We ran HISS on V_As near the interface of Al2O3 with cation-terminated In0.5Ga0.5As(001) (d = 4.9 Å from interface 1 on the In0.5Ga0.5As side, upper In0.5Ga0.5As (001) face with cation termination contacting Al2O3, 2×Ga + 2×In coordination) (remark: one site in one model; shallow levels aren't counted; includes a wider rearrangement of the stack) and found that its thermodynamically stable charge state for all Fermi levels in the In0.5Ga0.5As gap is 1 e.